Simulation summary

Q: What does r²SCAN give for ZrNiZn5 [P4/mmm]?
A: The reflectance at a wavelength of 450 nm is 44 %, the reflectance at a wavelength of 550 nm is 49 %, the reflectance at a wavelength of 633 nm is 47 % and the reflectance at a wavelength of 650 nm is 48 %.